{"formula": "Ruddlesden-Popper Sr5Ti4O13 supercell (2 f.u.) containing 2 La and 2 Na on the Sr sublattice", "case": "most stable ordering found, relaxed to zero stress, space group P1, a ≤ b in the undistorted Ruddlesden-Popper cell, single domain at 0 K, clamped lattice", "xc": "r2SCAN+rVV10 with PBEsol's Born charges and ε∞", "remark": "this method missed its lab check; a very soft mode makes the permittivity uncertain along one axis; its symmetry isn't settled; its force constants are noisier than usual", "lower bound on the mean static permittivity": 100, "lower bound on the static permittivity along a": 140, "lower bound on the static permittivity along b": 130, "lower bound on the static permittivity along c": 26.0}